Calculated properties

MACE-MPA-0 (machine-learned potential) gives a substitutional boron impurity at the gallium site (site 1 of 2) in Al<sub>2</sub>GaN<sub>3</sub> in R3 (substitution level 1/8) a substitution energy E<sub>sub</sub> of 0.4 eV.